Calculated properties

Within DFT (r2SCAN), TaSi3C4 [P3m1, #156] is found to have a D(E) averaged from about 0.2 eV below to about 0.2 eV above EF of 0.293 states/eV per atom.

Within DFT (PBE), a (101) surface slab of FeMn (about 8 Å thick ({111} on the underlying cubic axes)) (remark: doubtful) is found to have a D(E) averaged from about 0.2 eV below to about 0.2 eV above EF of 1.369 states/eV per atom.

The (010) facet of FeCrTe2 [Imm2, #44] (11.4 Å film) was studied in DFT (LDA), where its D(E) averaged from about 0.2 eV below to about 0.2 eV above EF equals 0.986 states/eV per atom, its spin polarisation of the electronic states near the Fermi level equals -27.97 % and its largest single-site spin moment (m_max) equals 3.609 Bohr magnetons.

The (11-20) facet of Al2ScP3 [P-6m2, #187] (7.2 Å film) was studied in DFT (PBE), where its D(E) averaged from about 0.2 eV below to about 0.2 eV above EF equals 0.289 states/eV per atom.

Within DFT (PBEsol), the (0001) facet of MnFe2 [P-3m1, #164] (17.9 Å film) (remark: not the ground state; doubtful) is found to have a D(E) averaged from about 0.2 eV below to about 0.2 eV above EF of 1.389 states/eV per atom, a spin polarisation of the electronic states near the Fermi level of -8.97 % and a largest single-site spin moment (m_max) of 0.980 Bohr magnetons.

A nanosheet of Janus PtSSe [P3m1, #156] (4 layers) was studied in PBE+D3(BJ) (remark: doubtful), where its D(E) averaged from about 0.2 eV below to about 0.2 eV above EF equals 0.159 states/eV per atom.

Within DFT (PBEsol), the (10-10) surface of CoNiSi4 [R-3m] (4.4 Å film) is found to have a D(E) averaged from about 0.2 eV below to about 0.2 eV above EF of 0.441 states/eV per atom.

A nanosheet of ReMoS2Se2 [Cm, #8] (2 layers) was studied in rev-vdW-DF2, where its D(E) averaged from about 0.2 eV below to about 0.2 eV above EF equals 0.437 states/eV per atom.

The (010) facet of SnIn [C2/m, #12] (9.9 Å film) was studied in DFT (PBE) (remark: doubtful: the k-mesh, or the interpolation on it, may be too coarse), where its D(E) averaged from about 0.2 eV below to about 0.2 eV above EF equals 0.450 states/eV per atom.

Within DFT (PBE), the (11-20) surface of Fe2VN3 [P3m1] (4.5 Å film) (remark: doubtful) is found to have a D(E) averaged from about 0.2 eV below to about 0.2 eV above EF of 0.549 states/eV per atom, a spin polarisation of the electronic states near the Fermi level of -22.65 % and a largest single-site spin moment (m_max) of 1.655 Bohr magnetons.

Ga2NAs [P3m1, #156] was studied in RPBE, where its D(E) averaged from about 0.2 eV below to about 0.2 eV above EF equals 0.134 states/eV per atom.

Within DFT (PBE), the (001) facet of Fe2GeSi [P2_1, #4] (13.8 Å film) is found to have a D(E) averaged from about 0.2 eV below to about 0.2 eV above EF of 0.828 states/eV per atom, a spin polarisation of the electronic states near the Fermi level of -50.85 % and a largest single-site spin moment (m_max) of 2.120 Bohr magnetons.

Within DFT (PBEsol), the (11-20) facet of WC-type NbN (5.9 Å film) is found to have a D(E) averaged from about 0.2 eV below to about 0.2 eV above EF of 0.620 states/eV per atom.

Within DFT (LDA), a (111) film of Sn (about 8 Å thick, with Sb for the outermost Sn) is found to have a D(E) averaged from about 0.2 eV below to about 0.2 eV above EF of 0.661 states/eV per atom.

Within BLYP, the (001) facet of NaCl-type CrTe (17.2 Å film) is found to have a D(E) averaged from about 0.2 eV below to about 0.2 eV above EF of 0.461 states/eV per atom, a spin polarisation of the electronic states near the Fermi level of 92.17 % and a largest single-site spin moment (m_max) of 3.798 Bohr magnetons.

Within r2SCAN+SOC, 1T-PtSe2 is found to have a D(E) averaged from about 0.2 eV below to about 0.2 eV above EF of 0.183 states/eV per atom.